DFT results

Crystal  Symmetry  Case  Theory  Remark  Result  lab value
GeSb$_2$SeTe$_3$  -  neutral tellurium vacancy (VTe) (next to 3 Ge and 3 Sb) in a sheet, 28-atom host supercell, chemical potentials taken from the elemental phases  DFT (PBE)  doubtful: it includes the strain energy of another functional's geometry  formation energy E$_f$ 1.31 eV  -
(110)-oriented zinc-blende SnC surface  -  7.2 Å thick hydrogen-passivated film  HSE06@PBE  -  computed E$_g$^dir 2.889 eV  -
(110)-oriented CdSiBi$_2$ surface  I$\bar{4}$2d  4.6-Å-thick slab  DFT (r2SCAN)  -  E$_{surf}$ 0.34 J/m^2  -
beta-GaN  -  -  PBE0@PBE  -  computed largest energy gap near the Fermi level 3.387 eV; computed E$_{LUMO}$ − E$_{HOMO}$ 3.387 eV  band gap 3.23 eV (β, 300 K, direct)